Simulation summary

1. Ti2CN [I4_1/amd, #141], Sc diffusion by exchange with a vacancy, ordered alloy, substitutional on the Ti site, paired with a Ti vacancy: r2SCAN meta-GGA (remark: this method missed its lab check) activation energy for diffusion with a frozen-in vacancy concentration 4.52 eV
2. gas-phase insertion reaction of SiF2 with VOCl3 giving VO(SiClF2)Cl2: CCSD(T)//ωB97X-D3(BJ) (remark: the same calculation in ωB97M-V missed its lab check on activation energies; its basis overbinds saddles with such heavy atoms, so the barrier is probably too low) singlet TS enthalpy relative to isolated reactants (T = 298 K) 13.1 kJ/mol
3. the reactant complex of the gas-phase protolysis InCl3 + (CH3)2NNH2 → In(CH3N(CH3)NH)Cl2 + HCl, singlet: ωB97X-D3(BJ) distance between the H and Cl atoms that become bonded in the reaction 2.91 Å, H-Cl MBO (bond formed on reaction) 0.03
4. Pd2Si [P-62m], Fe2P-type structure, in shear on (01-10) along [0001], other stresses relaxed: r2SCAN meta-GGA (remark: past the first instability in r2SCAN) normal strain εn across the shear plane at γ = 18.4% 6.5 %, normal strain εn across the shear plane at γ = 19.2% 6.9 %, normal strain εn across the shear plane at γ = 21% 7.1 %
5. a (111) superlattice of perovskite BaTiO3 and BaSnO3, 2 and 2 cation planes in turn, stress-free, space group R-3m, pseudocubic axes a ≤ b ≤ c: PBEsol on r²SCAN+rVV10 geometries (remark: not checked against measurements; its symmetry isn't settled) average a-axis dynamical effective charge of tin 4.90 e, mean Sn BEC along b 4.90 e, mean Born effective charge Z*cc of Sn 4.90 e, average a-axis dynamical effective charge of oxygen -2.83 e, mean O BEC along b -2.83 e, mean Born effective charge Z*cc of O -2.83 e
6. clean AlN(10-10), ordered monolayer of the amine C10H6F17N (R-NH2 → RNH2*, R = 1H,1H,2H,2H-perfluorodecyl), 2.16 × 10¹⁴ molecules/cm², 1 per cell: optB88-vdW on rev-vdW-DF2 geometries (remark: not checked against measurements; protons moved, so the layer isn't quite the equation's product) per-molecule reaction energy ΔEr (from the uncoated surface and gaseous reactant, ΔEr < 0 favorable) -3.86 eV
7. clean (111) surface of iridium, band of the symmetric C-H stretch of CH3 bonded to Ir (one mode per cell) at the reacting site before the step Me* → CH2* + H* (earlier: Me is adsorbed alone), 1.0 nm² supercell: r²SCAN+rVV10 avg. bond length (stretching bonds) 1.092 Å, bond-parallel Cartesian force constant k∥ between the two bonded atoms 30.4 eV/Å²
8. methylated silica glass (SiCOH) with equal numbers of methyl groups and Si atoms (simulation cell Si22C22O33H66), reaction Si-CH3 + H2S → Si-SH + CH4 of one molecule with one Si-CH3 bond, scission of one 1.85 Å bond chosen for its low-energy product, with 2 O and 2 C around the attacked silicon and 3 H and 1 Si around the leaving carbon, whose other bonds lie 111°, 111° and 112° from it: r²SCAN on r²SCAN+rVV10 geometries (remark: the same calculation in r2SCAN+rVV10 missed its lab check on reaction energies; the glass is a bond-switching model) E_products − E_reactants (free molecule and empty glass as reactants, byproduct removed to the gas phase) -0.77 eV
9. the reaction Ni(tmeda)Cl2* + Al* → Ni(tmeda)Cl* + AlCl* on Al-terminated NiAl(100), tmeda: tetramethylethylenediamine: RPBE//rev-vdW-DF2 (remark: this method puts whole depositions too far uphill) reaction energy relative to isolated adsorbed species, without coadsorbate interactions -0.39 eV
10. GaP [F-43m], interstitial Li at the P core of the 90° Shockley partial, Burgers vector 1/6⟨112⟩, line along ⟨110⟩, glide plane (111), core structure: glide set, with the double-period reconstruction, one defect per 15.4 Å of line: HSE06 on r²SCAN geometries (remark: not checked against measurements) most stable charge state at the dislocation core with the Fermi level at mid-gap -1 e, ground-state charge of the defect in bulk material away from the dislocation, EF at the middle of the band gap 1 e
11. Hf [P6_3/mmc, #194], Be in solid solution: PBEsol on r²SCAN geometries (remark: the same calculation in r2SCAN missed its lab check) activation energy for interstitial diffusion at equilibrium, referenced to the most stable site 1.82 eV
12. amorphous Ga2O3, O atom (bonded to 3 Ga; 3.16 Å from the defect) at an O vacancy holding two H (charge 0; as two H on metals; the missing O was bonded to 3 Ga; nearest metals Ga at 1.6 Å, Ga at 2.0 Å, Ga at 2.1 Å, Ga at 3.0 Å and Ga at 3.6 Å): r2SCAN meta-GGA (remark: not checked against measurements; a learned potential made the glass; with the core hole its sign may differ) initial-state contribution to the O 1s binding energy shift from the average over O atoms in the defect-free film 0.42 eV, ΔEB(O 1s, initial state) with respect to the same site in the defect-free cell 0.04 eV
13. α-In2Se3-like monolayer Al2O3, AbCaB stacking with sixfold metals and central anion centred, polar-form lattice: DFT-LDA (remark: not checked against measurements) total-energy difference E − E(polar) -66.44 meV per 5-atom cell
14. bixbyite In2O3 [Ia-3], Ga on In's site next to Zn on In's site, charge 0, spin 1/2, on the In site with 6 O at a mean 2.18 Å and the In site with 6 O at a mean 2.19 Å, about C1 symmetry: r²SCAN on HSE06 geometries (remark: a lower, rearranged state exists) summed spin population Σρ(Ga) -0.01 electrons, summed spin population Σρ(In) -0.02 electrons, summed spin population Σρ(O) 1.02 electrons, summed spin population Σρ(Zn) 0.01 electrons
15. TiSi2O6 (amorphous), one triplet O2 molecule, at one cell's bottleneck, in a ring of 3 Ti, 3 Si and 6 O atoms, centred 2.09 Å from the nearest atom of the undisturbed glass, closest contact O to O 2.54 Å, at the transition state: r²SCAN+rVV10 (remark: a learned potential made the glass; the search can miss sites where the gas takes an electron or reacts) rigid-host harmonic ω_max of the guest 1610 1/cm, 2nd highest harmonic frequency of the guest (host atoms fixed) 280 1/cm, 3rd highest harmonic eigenfrequency of the guest with the glass immobilised 240 1/cm, 4th highest guest harmonic frequency in the frozen-host approximation 200 1/cm, 5th highest guest harmonic frequency in the frozen-host approximation 180 1/cm
16. perfect face-centred cubic Cu, (-1-15) planes pulled apart along their normal at 0 K, in-plane lattice constrained, no shear, smallest repeat cell with slip ruled out, positive for tension: GGA-PBEsol tensile stress at 0% strain 0.0 GPa, tensile stress at 3% strain 5.8 GPa, tensile stress at 6% strain 10.6 GPa, tensile stress at 9% strain 14.6 GPa, tensile stress at 12% strain 17.9 GPa, tensile stress at 15% strain 20.5 GPa
17. wurtzite BeO [P63mc], vacancy of O, net spin 0 μB at charge 0 and 1 μB at charge -1: r2SCAN meta-GGA (remark: one charge is never the lowest (negative U); from an extrapolated curve; such values missed their lab check) Franck–Condon shift dFC in charge state -1, from the geometry of charge state 0 1.46 eV, HR factor, q = -1, starting at the q = 0 geometry 17
18. a-In-Ga-O (cation ratio In:Ga = 1:2), O atom (bonded to 2 In and 1 Ga; 3.10 Å from the defect) at an O vacancy holding one H (charge +1; as H on metal; the missing O was bonded to 1 In and 2 Ga; nearest metals Ga at 1.7 Å, In at 2.0 Å, Ga at 2.6 Å, Ga at 3.3 Å and In at 3.4 Å): r2SCAN meta-GGA (remark: such values missed their lab check; a learned potential made the glass) ¹⁷O NMR quadrupolar coupling parameter C_Q 5.21 MHz, EFG tensor asymmetry 0.53
19. F-43m 3C-SiC with Mn impurities filling 3.12% of the C sites (N_Mn = 1.5×10²¹ cm⁻³), periodic neutral dopants, r2SCAN lattice of the undoped material, dopant site symmetry m, SOC not included: HSE06 on r²SCAN geometries (remark: not checked against measurements; another form is close in energy, and other methods may prefer it) calculated average energy of the lowest minority-spin dopant band in the gap above the VB edge 0.37 eV, calculated lowest minority-spin in-gap impurity band, lower edge relative to the valence band maximum 0.30 eV, calculated top of the lowest minority-spin impurity band in the gap above the valence band edge 0.54 eV, filling fraction of the lowest-lying minority-spin impurity band within the gap 100 %, Mn weight of the lowest minority-spin impurity band in the band gap 50 %, neighbor-atom character around Mn of the lowest in-gap impurity band in the minority-spin channel 17 %
20. a-In-Zn-O (cation ratio In:Zn = 2:1), O atom (neighbours Zn at 2.09 Å (which has 5 O), Zn at 2.14 Å (5 O), In at 2.22 Å (6 O), In at 2.25 Å (5 O); 2.76 Å from the defect) at an O vacancy with one H 3.6 Å away (charge 0; as H on metal; the missing O was bonded to 3 In; the metals nearest to the vacant site are In at 2.0 Å, In at 2.0 Å, In at 2.7 Å, In at 3.4 Å and In at 3.5 Å): r2SCAN meta-GGA (remark: a learned potential made the glass; it may ionize in a larger cell; this form is never the stable one in HSE06) s-projected atomic spin population (PAW sphere) 0.005 electrons, p-projected spin density integrated over the atomic PAW sphere 0.049 electrons
21. polar orthorhombic (Pca21) Hf0.5Zr0.5O2 with Sr on 3.12% of the cation sites, compensating vacancies on 1.56% of the O sites and uncompensated vacancies on 1.56% of the O sites, stress-free, one quasi-random Zr16Hf15SrO62 cell, uniform polarization reversal with the polar and spacer layers swapping roles: GGA-PBEsol (remark: not checked against measurements) ferroelectric switching barrier 50.7 meV per formula unit, energy of the switched state relative to the initial state, with the dopant sites unchanged 23.2 meV per formula unit, half the switched polarization along c 48.5 μC/cm²
22. silicon (111) with a full monolayer of OH, one on each top-layer atom, etch step (*Si)3Si(OH) + HF(g) + H2O(g) → (*Si)2SiF(OH) + *SiH + H2O(g) (HF breaking the Si-Si back bond, with H2O as the proton's relay), 1.15 nm² supercell: r²SCAN+rVV10 change in supercell dipole along the outward surface normal, from the pre-reaction surface to the post-reaction surface free of gaseous products -0.21 e Å
23. 4H-SiC, complex formed by a vanadium-for-Si substitution and the H interstitial, k configuration on the Si sublattice, M(q = +2) = 0 μ_B, M(q = +1) = 1 μ_B: r2SCAN meta-GGA (remark: such barriers missed their lab check, and real ones can be far lower) nonradiative electron capture barrier in the Marcus approximation, charge state +2 before capture 1.48 eV, classical barrier for hole capture at charge state +1 (configuration-coordinate diagram) 0.00 eV, nonradiative hole capture barrier in the Marcus approximation, charge state +1 before capture 0.01 eV
24. oxidation of the Si-Si bond in the silicon cluster model SiH(SiH3)2-SiH3 by H2O2 in aqueous solution, single-step oxidation, etchant concentration 1 mol L⁻¹, no added explicit H2O: ωB97M-V/C-PCM//B3LYP-D4 (remark: this method missed its lab check) ΔG‡ at 25 °C (maximum rise in G from the reactants or any prior minimum) 169.1 kJ/mol, log10 of the pseudo-first-order Eyring rate constant per bond in s⁻¹ at 25 °C and 1 mol/L etchant -16.8